{"formula": "one H atom on free-standing graphene with a six-atom hole (one ring) whose 6 rim atoms each carry one H", "case": "translocation transition state", "xc": "r2SCAN+rVV10", "remark": "changing places with one of the sheet's atoms may be far easier; changing places with one of the sheet's atoms is probably far easier", "highest harmonic vibrational frequency of the guest (sheet fixed) [cm-1]": 518, "ω_harm of the guest (2nd highest mode, fixed sheet) [cm-1]": 515, "guest-only harmonic frequency, 3rd highest mode (sheet fixed, imaginary shown negative) [cm-1]": -304}
{"formula": "one H atom on free-standing monolayer 1H-WS₂ with a double S vacancy spanning both faces at minimum separation", "case": "translocation transition state", "xc": "r2SCAN+rVV10", "highest harmonic vibrational frequency of the guest (sheet fixed) [cm-1]": 1943, "ω_harm of the guest (2nd highest mode, fixed sheet) [cm-1]": 1769, "guest-only harmonic frequency, 3rd highest mode (sheet fixed, imaginary shown negative) [cm-1]": -836}
{"formula": "one O atom on an unsupported h-BN monolayer with a 21.8° misorientation tilt boundary of five- and seven-membered rings bearing B–B bonds", "case": "TS geometry for translocation, relaxed defect not the same on both sides, one termed the upper side", "xc": "r2SCAN+rVV10", "remark": "bonds of the sheet break open", "highest harmonic vibrational frequency of the guest (sheet fixed) [cm-1]": 1269, "ω_harm of the guest (2nd highest mode, fixed sheet) [cm-1]": 780}
{"formula": "O/1H-WSe₂ (one O atom, free-standing monolayer, one top-side V_Se)", "case": "site reached on approach from above", "xc": "r2SCAN+rVV10", "highest harmonic vibrational frequency of the guest (sheet fixed) [cm-1]": 516, "ω_harm of the guest (2nd highest mode, fixed sheet) [cm-1]": 489, "3rd largest harmonic wavenumber from the guest-only partial Hessian (sheet fixed) [cm-1]": 480}